Simulation summary

PBEsol ΔSCF on r²SCAN+rVV10 geometries run on hydroxylated monoclinic HfO2(-111), with 2.3 terminal OH and 2.3 bridging OH per nm², Cl atom (bonded to Al, and to Hf of the surface; accepting an H bond from O) of intact adsorbed AlMeCl2, coverage 0.76 per nm² (remark: not checked against measurements; a bond of the surface opens) finished: core-level Cl 2p3/2 binding-energy shift (relative to Cl bonded to Al in gaseous AlMeCl2) = -1.73 eV
RPBE//rev-vdW-DF2 run on HCOOH* → HCOO* + H* on Mo(321) precovered with 2.7 CH2CHCH2/nm², slab area 1.11 × 10⁻¹⁴ cm² per cell (remark: not checked against measurements) finished: reaction energy (each species adsorbed separately) = -1.40 eV
a mean-field microkinetic model on optB88-vdW//rev-vdW-DF2 (worse than guessing on published processes) run on Rh(EtCp)(CO)2/HCOOH thermal ALD process for Rh on Rh(111), doses: 10 Pa for 2 s then 100 Pa for 10 s, with 5 s purges (remark: this model missed its lab check; the model has no sink for the precursor's carbon, so any that stays limits growth; self-limited growth, with solid C favoured; not yet steady) finished: net Rh growth per cycle (300 °C) = 0.24 atoms/nm²
r²SCAN on HSE06 geometries run on ZrHfO4 (Pc), complex formed by a W substitutional on Hf and an O vacancy (W_Hf–V_O), polar orthorhombic phase, Hf and Zr in alternate (001) planes, charge 0, spin 1, on the O site with 2 Hf and 2 Zr at a mean 2.19 Å, about C1 symmetry, nucleus: Zr with 7 O at 2.04 to 2.29 Å, 3.46 Å from the atom with the most spin (remark: hardly checked against measurements for such a metal; the isotropic part is numerically unsure by about 3 MHz; the isotropic part lacks core polarization; in a test radical the isotropic part was over 25% off the all-electron value) finished: isotropic ⁹¹Zr hyperfine coupling a = -4.93 MHz